With HSE, we obtain for the (100) surface of MgLaNO (Pca2<sub>1</sub>) (thickness t = 11.4 Å) a computed minimum direct band gap of 2.524 eV. With HISS, we obtain for CsGaSe2 (C2/c) a computed minimum direct band gap of 3.903 eV. Calculations on the (11-20) surface of NaLi<sub>4</sub>NBr<sub>2</sub> (R-3m) (thickness t = 3.8 Å) with HSE yield a computed minimum direct band gap of 2.062 eV. Calculations on a (001) film of CaMgF4 (about 8 Å thick (on the ordered crystal's own axes), with Br for the outermost F) with HSE yield a computed minimum direct band gap of 5.831 eV. With GGA-PBEsol, we obtain for Ga<sub>2</sub>Al<sub>2</sub>NP<sub>3</sub> (P3m1) (remark: doubtful: the gap is so narrow that the bands may be crossed or inverted) a computed minimum direct band gap of 0.093 eV. With GGA-PBEsol, we obtain for 15R-ZnS a computed minimum direct band gap of 2.115 eV. Measurements on ZnS (zincblende, F-43m) find a band gap of 3.54 eV (300 K, direct). Calculations on the (11-20) surface of CaTlSbCl<sub>6</sub> (P312) (thickness t = 7.0 Å) with GGA-PBEsol yield a computed minimum direct band gap of 3.116 eV. With GGA-PBEsol, we obtain for the (010) surface of Pb<sub>2</sub>CdS<sub>2</sub>Se (P1) (thickness t = 4.2 Å) a computed minimum direct band gap of 1.764 eV. Calculations on a sheet of ordered In<sub>0.5</sub>Ga<sub>0.5</sub>S<sub>0.5</sub>Se<sub>0.5</sub> (Cm) (3-layer) with HSE06@PBE yield a computed minimum direct band gap of 2.541 eV. With HSE06+D3, we obtain for a sheet of AsSeCl (C2/m) (1-layer) a computed minimum direct band gap of 1.946 eV and a direction-averaged hole mass m<sub>h</sub> (harmonic mean) of 0.738 m_0. Calculations on the (100) surface of In2PAs (Pmn21) (4.2 Å film) with HISS yield a computed minimum direct band gap of 2.647 eV. Calculations on InSiTe<sub>3</sub> (C2/m) with HSE06+D3 yield a computed minimum direct band gap of 1.256 eV. Calculations on a sheet of ordered WS<sub>1.5</sub>Te<sub>0.5</sub> (Cm) (1-layer) with rVV10 yield a computed minimum direct band gap of 1.539 eV. With HSEsol, we obtain for the (11-20) surface of NaICl<sub>2</sub> (P6<sub>3</sub>/mmc) (thickness t = 10.9 Å) a computed minimum direct band gap of 2.713 eV. Calculations on the (110) surface of CeSiO<sub>4</sub> (I4<sub>1</sub>/amd) (thickness t = 4.9 Å) with mTASK yield a computed minimum direct band gap of 2.095 eV. Calculations on Ge (P42/mnm) with HSE yield a computed minimum direct band gap of 1.535 eV. With HSE, we obtain for the (100) surface of SrO<sub>2</sub> (Cmcm) (thickness t = 5.2 Å) a computed minimum direct band gap of 3.897 eV. Calculations on the (110) surface of Sr<sub>2</sub>MgBi<sub>2</sub> (Cmc2<sub>1</sub>) (thickness t = 14.1 Å) with optB88-vdW yield a computed minimum direct band gap of 0.570 eV. With HSE, we obtain for the (100) surface of SrGeV2O8 (C2/m) (8.4 Å film) a computed minimum direct band gap of 2.584 eV. With SOGGA, we obtain for the (010) surface of BiGaSe<sub>3</sub> (P2<sub>1</sub>/m) (thickness t = 11.7 Å) a computed minimum direct band gap of 1.319 eV. Calculations on the (100) surface of YWN<sub>3</sub> (Ama2) (thickness t = 7.5 Å) with r2SCAN+SOC yield a computed minimum direct band gap of 2.611 eV. With r²SCAN, we obtain for the (100) surface of MgSe<sub>2</sub> (C2/m) (thickness t = 9.2 Å) a computed minimum direct band gap of 0.527 eV. Calculations on Sn3S4Se2 (R3) with evGW0@r2SCAN yield a computed minimum direct band gap of 2.416 eV. Calculations on the (010) surface of BiAlTe3 (P21/m) (12.4 Å film) with HISS+SOC yield a computed minimum direct band gap of 1.261 eV.